crystal  symmetry  case  method  tensile surface stress averaged over directions [N/m]
MoRuP  Pnma  (100) surface, ending in P over Ru  r2SCAN  -1.1